compound & space group & case & functional & result \\
\hline
CrPd2 & #11 & - & GGA-PBEsol & magnetization M 0.00 μB per atom \\
Sr2AuCuP2 & #187 & - & MS0 & density of states within about 0.2 eV of the Fermi energy 0.148 states/eV per atom \\
IrMoO5 & #38 & P = 8 GPa & MS-B86bl & density of states within about 0.2 eV of the Fermi energy 0.236 states/eV per atom \\
Ca4Ni4Pb & #12 & - & r²SCAN & E_form -0.17 eV per atom \\
C4N4O4Ge & P21/c & - & B3LYP & computed electronic band gap 6.89 eV \\
BaBi2O4 & #166 & - & rev-vdW-DF2 & cell volume per atom 20.6 Å³ per atom \\
BaAg2SiS3Se & P1 & - & r²SCAN & cell volume per atom 24.0 Å³ per atom \\
W2Mo4AlGa & #1 & - & r²SCAN & ρ 11.60 g/cm3; average nearest-neighbour interatomic distance 2.543 angstrom; lattice parameter a 6.976 angstrom; lattice parameter b 7.018 angstrom; c 8.575 angstrom \\